First-principles data

h-boron nitride, pair made of a nitrogen-on-boron antisite and an oxygen-for-nitrogen substitution (N_B–O_N), at the measured lattice, charge 0, Cs symmetry by HSE06 → mean distance from O to 2 B neighbours (for the defect's O) 1.375 Å, mean distance from N to 2 N neighbours (for the defect's N) 1.395 Å